Calculated properties

Task: estimate the HSE06 with spin–orbit coupling result for GaP0.125Sb0.875/Cd0.625Mg0.375Se on GaSb(110) (remark: this method failed a lab check: barrier for electrons).
Answer: conduction-band offset (Cd0.625Mg0.375Se minus GaP0.125Sb0.875) -0.203 eV

Q: What does r²SCAN+rVV10 give for a GaGeTe(0001) (R-3m)/CdS(111)B (F-43m) junction, coincidence cell 2?
A: The work of separation per unit area is 0.421 J m⁻², the minimum interfacial distance is 2.76 Å and the interface dipole barrier is -0.492 eV.